Simulation summary

* Sr₂RuSnO₆ (space group P4/mbm, No. 127): GGA-PBE (remark: doubtful) total-energy difference E − E(ordered I4/m) -25.49 meV per atom